We ran PBE on SiGe [Ama2] (+1.5% shear strain between [001] and [010]) and found that its mean distance to the nearest neighbour is 2.402 Å, its shortest distance from Si to its first shell of neighbours is 2.376 Å and its longest distance from Si to its first shell of neighbours is 2.463 Å.
When Ga3Ni2 [P-3m1] is calculated with PBEsol, the computed band gap is 0.00 eV.
We ran PET-MAD-S 1.6 (machine-learned potential) on ordered PbZr0.5Ti0.5O3 [P4mm] (-2% [110] uniaxial strain) and found that its volume is 13.6 Å³ per atom.
When Ti2PN [P4/mmm] is calculated with PBE, the formation energy is -1.00 eV per atom.
We ran PBEsol on ordered Ga0.75Al0.25As0.75Sb0.25 [Cm] (shear strain of +5.4% between the [010] and [100] directions) (remark: doubtful) and found that its longest distance from As to its first shell of neighbours is 2.500 Å.
When LuRh3C [Pm-3m] is calculated with PBEsol, the density is 11.99 g/cm³, the mean distance to the nearest neighbour is 2.217 Å, the lattice constant a is 4.094 Å and the mean distance from the Lu site to its 12 nearest neighbours is 2.895 Å.
We ran PBE on a two-dimensional (2D) nanosheet of InSe and found that its lattice constant a is 4.085 Å, its mean distance to the nearest neighbour is 2.682 Å, its height between the outermost atoms is 5.380 Å, its shortest distance from In to its first shell of neighbours is 2.682 Å and its longest distance from In to its first shell of neighbours is 2.826 Å.
When Sr2TiSnO6 [I4/m] (+0.5% isotropic strain within the (001) plane) is calculated with PBEsol, the energy relative to the unstrained cell is 0.463 meV/atom and the mean in-plane stress, positive in tension is 1.439 GPa.